DFT results

Q: What does r²SCAN with HSE06 band edges give for Sn(In) in IGZO (ZnInGaO₄) [R3m, no. 160] (chemical potentials referenced to the elemental phases) (remark: not checked against measurements)?
A: The E_form (E_F at midgap) is -0.90 eV and the most stable charge state with the Fermi level at midgap is 1 e.

Q: What does RPBE//r²SCAN+rVV10 give for the reaction 1/2 F2(g) → F(surface) on molybdenum (100) surface, bare before adsorption, with 7.6 × 10¹⁴ F atoms/cm² adsorbed (A = 0.79 nm² per surface cell) (remark: r2SCAN+rVV10 missed its lab check; r2SCAN+rVV10's magnetism here may be an artefact)?
A: The average ΔE of reaction over the coverage range from zero to the present coverage is -4.02 eV and the mean reaction energy between 5.1 nm⁻² and this coverage is -4.04 eV.

Task: estimate the ωB97X-D3(BJ) result for gaseous RhCp(CNMe)⁺ (doublet, cation of: (cyclopentadienyl)(methyl isocyanide)rhodium).
Answer: net atomic charge of rhodium in the Hirshfeld scheme 0.45 e, Hirshfeld charge on the Cp ligand 0.28 e, Hirshfeld charge on the methyl isocyanide ligand 0.27 e, Hirshfeld spin density on Rh 0.68, integrated spin density on the cyclopentadienyl moiety (Hirshfeld partitioning) 0.27 and Hirshfeld spin population on the methyl isocyanide ligand 0.05

Task: estimate the PBEsol ΔSCF on r²SCAN+rVV10 geometries result for an O atom (bonded to C, and to Zr of the surface; O-C 1.27 Å, O-surface Zr 2.20 Å) of intact adsorbed Mo(CO)6 on clean m-ZrO₂(1̄11) (surface coverage 0.75 nm⁻²) (remark: not checked against measurements).
Answer: core-level O 1s binding-energy shift (relative to O bonded to C in gaseous hexacarbonylmolybdenum) -3.51 eV

Q: What does HSE06 give for V_O near the orthorhombic HfO₂(100)/amorphous SiO₂ interface (0.7 Å into the orthorhombic HfO2 from interface 1, total charge 0, reaction: among the atoms of the O vacancy + H2, a step that breaks O-Si and forms Hf-O and Hf-H) (remark: one path at one site in one model; not checked against measurements)?
A: The final-state energy relative to the isolated neutral site and gas-phase H₂ is -1.34 eV.

Task: estimate the r²SCAN + one-dimensional multiphonon theory with HSE06 coupling result for the Sr(Hf)-Hᵢ complex in monoclinic hafnium dioxide [P2₁/c, no. 14] (net magnetization 1 μB (q = -2), 0 μB (q = -3)) (remark: one charge is never the lowest (negative U); the pair isn't bound at some charges; one vibration describes it poorly; depends on where the coupling is taken; such values missed their lab check badly, and real capture can be far faster).
Answer: electron trapping cross-section at 300 K, direct multiphonon mechanism, trap charge -2 before capture 2.4e-18 cm²

Task: estimate the binary-encounter-Bethe (BEB) theory on Hartree-Fock orbitals with an ωB97M-V threshold result for gaseous Hf(OiPr)2 (name: diisopropoxohafnium) (remark: not checked against measurements; Hartree-Fock's electronic state may differ from DFT's).
Answer: ionization rate constant K_iz for Maxwellian electrons at T_e = 2 eV 2.1e-15 m³/s, ionization rate constant K_iz for Maxwellian electrons at T_e = 3 eV 9.3e-15 m³/s, ionization rate constant K_iz for Maxwellian electrons at T_e = 5 eV 4.1e-14 m³/s and ionization rate constant K_iz for Maxwellian electrons at T_e = 10 eV 1.8e-13 m³/s

Q: What does RPBE//rev-vdW-DF2 give for the splitting of adsorbed SiI₂ into adsorbed SiI and one iodine adatom on the silicon-terminated (210) face of TiSi (axis lengths b < c < a) (remark: not checked against measurements; a bond is so stretched that an adsorbate may be little more than its pieces)?
A: The reaction energy E_rxn, non-interacting separate adsorbates is 0.08 eV.

Task: estimate the optB88-vdW//rev-vdW-DF2 result for V₂B₃ [Cmcm, no. 63] (remark: not checked against measurements).
Answer: Δ_fG at T = 200 °C within the harmonic approximation -0.745 eV per atom, Δ_fG at T = 300 °C within the harmonic approximation -0.740 eV per atom and Δ_fG at T = 400 °C within the harmonic approximation -0.735 eV per atom

Task: estimate the DD-RSH-CAM result for Ca(In) in indium(III) arsenide (InAs) (remark: spin-orbit coupling matters here, and is left out; may be too deep; this method missed its lab check).
Answer: acceptor ionization energy (−1/0) 0.21 eV and (−1/0) thermodynamic transition level below the conduction band edge 0.32 eV

Q: What does B2GP-PLYP-D3(BJ)//ωB97X-D3(BJ) give for the gas-phase dissociative ionization e⁻ + POCl3 → PCl3 + O⁺ + 2 e⁻ (remark: not checked against measurements)?
A: The 0 K thermochemical limit for the reaction is 18.85 eV.

Task: estimate the RPBE on rescaled rev-vdW-DF2 geometries result for Sb in place of one Rh atom in the top plane of the Rh(100) surface (remark: the same calculation in rev-vdW-DF2 missed its lab check on pure metals).
Answer: substitutional incorporation energy (Sb source: gaseous SbH₃ minus 3/2 H₂, Rh sink: crystalline Rh) -3.00 eV and segregation energy relative to the equivalent site 3.7 Å below the surface (negative if this site is favored) -1.68 eV

Task: estimate the rev-vdW-DF2 on r²SCAN+rVV10 geometries result for one Pd atom on free-standing monolayer 1H-MoS2 with two neighbouring S vacancies in the upper face (remark: the same calculation in r2SCAN+rVV10 missed its lab check).
Answer: maximum binding energy over all sites, relative to the free atom (positive = bound) 4.15 eV, transition-state energy relative to the isolated atom, for passage through the sheet 0.39 eV, most favorable site energy, adatom on the perfect sheet as reference -1.81 eV and E_TS for penetration vs. adatom on the pristine sheet 2.74 eV

Q: What does transition-state theory on r²SCAN+rVV10 give for the reaction iPrOH → OiPr* + H* (by O-H scission; iPrOH = isopropanol) on a-Al₂O₃ with a surface OH coverage of 7.2 per nm² (surface cell area 1.11 nm², p = 10 Pa) (remark: this method missed its lab check on sticking probabilities; one patch of a glass that a learned potential made; the slab has a lower form; with estimated vibrations)?
A: The log10 of the prefactor of the reaction from the adsorbed state in s⁻¹ at 250 °C is 12.2 and the lg(k/s⁻¹) for the reaction starting from the adsorbed state, 250 °C is 7.7.

Task: estimate the r2SCAN result for Ta-site Cd at the energy barrier top for 1/2[11̄1] shear on (110) in tantalum metal (Ta) [Im3̄m, no. 229].
Answer: Q_Bader(Cd), site nearest the fault plane -0.70 e, d_NN(Cd), site closest to fault plane 2.894 Å, cadmium Bader net charge away from the fault (bulk-like site) -0.72 e, d_NN(Cd) far from the fault 2.936 Å and relaxation volume far from the fault 1.7 Å^3

Task: estimate the B2GP-PLYP-D3(BJ)//ωB97X-D3(BJ) result for the gas-phase electron-impact dissociative ionization ZnI₂ + e⁻ → I⁺ + ZnI + 2e⁻ (remark: not checked against measurements).
Answer: 0 K thermochemical limit for the reaction 13.42 eV

Q: What does r²SCAN + spin-orbit coupling give for LiPd [P6̄m2, no. 187] (remark: not checked against measurements)?
A: The dimensionless electron–phonon coupling λ_el-ph is 0.113, the transport e-ph coupling strength in the a direction, λ_tr,a is 0.0990, the λ_tr along the c axis is 0.105 and the logarithmic mean phonon energy, ω_log is 16.5 meV.

Q: What does ωB97X-D3(BJ) give for the transition state of the gas-phase protolysis WH2Cp2 + N2H4 → WH2(NH2NH)Cp + CpH (reaction path with spin multiplicity 1)?
A: The absolute value of the imaginary frequency is 1309 cm-1 and the q_Hirshfeld (first reactant fragment) is -0.25 e.

Q: What does HSE06 give for Ru(C) in cubic diamond (carbon) (ground-state structure at each charge state q)?
A: The lowest eigenvalue of the elastic dipole tensor in charge state -1, with the Fermi level at the VBM (positive for lattice expansion) is 34.3 eV, the intermediate principal value of the force dipole tensor (elastic dipole, positive for dilation of the crystal) in the -1 charge state, E_F at the valence band top is 34.3 eV and the highest principal component of the elastic dipole tensor, P_max (charge state -1, Fermi level at the valence band maximum, positive for expansion of the host) is 42.7 eV.

Q: What does r²SCAN+rVV10 give for cation-codoped polar orthorhombic HfO₂ containing Y (3.12% of cation sites) and Nb (3.12% of cation sites) (zero stress, single Hf₃₀YNbO₆₄ SQS cell, homogeneous polarization switching with polar and spacer layers interchanged) (remark: this method missed its lab check; another path to the same state is lower; real films switch at far lower fields)?
A: The forward-switching intrinsic E_c, from the steepest gradient of the energy–polarization path is 15.9 MV/cm and the backward-switching intrinsic E_c, from the steepest gradient of the energy–polarization path is 16.3 MV/cm.

Task: estimate the HSE06+rVV10 on r²SCAN+rVV10 geometries result for Cu single atom on defective free-standing 1H-MoS₂ monolayer with a four-atom vacancy (1 Mo + 3 neighbouring S) cut from the upper side (remark: the same calculation in r2SCAN+rVV10 missed its lab check).
Answer: maximum binding energy over all sites, relative to the free atom (positive = bound) 3.72 eV and most favorable site energy, adatom on the perfect sheet as reference -2.35 eV

Q: What does RPBE give for diffusion of the Ti self-interstitial along the coincidence interface of C54 TiSi2(001) with Ru(0001) (matched at 1:3 surface cells, rotated by 29.9°, Ru strained by 2% and 1.4%, with a the shortest axis and c the longest) (remark: the same calculation in r2SCAN missed its lab check; an idealized interface; metastable, as the host can rebuild around the defect; the defect's lowest form includes an antisite, and might come apart; a path might leave an antisite behind)?
A: The [110] migration barrier is 1.76 eV, the in-plane diffusion barrier normal to [110] is 1.76 eV, the lowest-direction migration energy relative to bulk is 0.81 eV and the migration barrier in the easiest direction minus the bulk's, plus the segregation energy is 0.27 eV.

Task: estimate the r2SCAN result for one additional F atom incorporated in an amorphous W₂N matrix (in one cell, at the most stable site, with nearby atoms W 2.22, W 2.26, N 2.42, N 2.47, N 2.52, W 2.58 Å away) (remark: a most stable site has a host atom moved to another place, and a lower one may have been missed; a learned potential made the glass).
Answer: Bader atomic charge q(F) -0.77 e, approximate partial volume of F 2.7 Å^3 and max. displacement u_max of the host atoms (reached by N) 2.05 Å

Task: estimate the optB88-vdW//rev-vdW-DF2 result for chlorine transfer from adsorbed SiCl₃N(C(CH₃)(NCH₃))(CH₃) to the Si-terminated (111) face of NiSi₂ (forming SiCl₂N(C(CH₃)(NCH₃))(CH₃)* + Cl*) (remark: the same calculation in rev-vdW-DF2 missed its lab check; a lower, chelated state may have been missed; the saddle is mainly another motion than the bond's breaking).
Answer: activation energy from the adsorbed reactant 0.30 eV